Computed values

rhombohedral HgZnTe2 in R3m (+1.2% biaxial strain parallel to (11-20)) was studied in Stillinger-Weber (force field), where its atomic volume equals 31.3 Å3/atom.

monoclinic Mg4Zn3O7 in C2/m (ordered C2/m structure with 52% unlike-atom pairs) was studied in MACE-MPA-0 (machine-learned potential), where its atomic volume equals 9.9 Å3/atom.